Simulation summary

Formula; Symmetry; Case; Method; Result
Hf2PdAu3; P4mm, no. 99; -; PET-OMAD-S (machine-learned potential); enthalpy of formation -0.71 eV atom⁻¹
SrMgZnGa2; I-4m2, no. 119; -; WC; average volume per atom 21.4 Å³ per atom
Sc2MoAl5; I4mm; -; hybrid DFT (HSE06); calculated electronic band gap 0.00 eV
NbP2; C2/m; -; BLYP; average volume per atom 17.2 Å³ per atom
PS; C2/c; at 1 GPa; HSE06+BSE; "binding energy of the first direct exciton 0.493 eV; E_X (lowest bright state) 2.442 eV"
Ta2Ti3C2N3; P3m1, no. 156; -; r2SCAN+SOC; magnetic moment 0.22 μB per atom
CaRuZn2; P4/mmm, no. 123; -; DFT (PBEsol); enthalpy of formation -0.05 eV atom⁻¹
Hf2WAl3; R-3m, no. 166; -; SevenNet-l3i5 (machine-learned potential); "Hill shear modulus 52.73 GPa; Hill Young's modulus E_H 136.4 GPa; C11 189.2 GPa; C12 94.30 GPa; C13 66.32 GPa; C33 166.6 GPa"